crystal & case & method & remark & E_t − E_V (+1/-1, ML WSe2) [eV] \\
\hline
Se vacancy with added F near the interface of amorphous HfO2 on monolayer WSe2 & 1.6 Å into the monolayer WSe2 from interface 1 & r2SCAN+rVV10 & one site in one model; includes a wider rearrangement of the stack; its depth differs with its charge; the same calculation in HSE06 missed its lab check & 0.11 \\